Computed values

Crystal  System  Functional  Remark  Shear domain-wall width w from the Frenkel-Kontorova (FK) model [nm]
parallel-stacked WSi2N4 bilayer on the sliding path from AbBcBbA BcCaCcB to AbBcBbA CaAbAaC stacking  at -4% biaxial strain, sites lettered from the bottom, anions in capitals  LDA  the same calculation in r2SCAN+rVV10 missed its lab check  9.74
bilayer of ZrSSe (Se-Zr-S from the bottom) on ZrSSe (S-Zr-Se from the bottom) sliding from AbC AcB to AbC BaC stacking  sites lettered from the bottom, anions in capitals  r²SCAN+rVV10  this method missed its lab check  4.53
2L-MgCl2 (antiparallel, AbC AcB → AbC BaC sliding)  sites lettered from the bottom, anions in capitals  rev-vdW-DF2  the same calculation in r2SCAN+rVV10 missed its lab check  3.65
MoSSe/MoSSe bilayer whose lower layer has its Se side up and upper layer its Se side down (S-Mo-Se then Se-Mo-S from the bottom), sliding from AbA BcB to AbA CaC  at +4% biaxial strain, sites lettered from the bottom, anions in capitals  r²SCAN+rVV10  this method missed its lab check  3.65
parallel two-layer GaSe with the top layer sliding from BccB to CaaC over an AbbA bottom layer  under a vertical pressure of 4 GPa, sites lettered from the bottom, anions in capitals  rev-vdW-DF2  the same calculation in r2SCAN+rVV10 missed its lab check; sensitive to the choice of valence shells  2.28
a bilayer of WSSe (S-W-Se from the bottom) on WSSe (Se-W-S from the bottom) sliding from AbA BcB to AbA CaC stacking  at -4% biaxial strain, sites lettered from the bottom, anions in capitals  rev-vdW-DF2  the same calculation in r2SCAN+rVV10 missed its lab check; sensitive to the choice of valence shells  4.72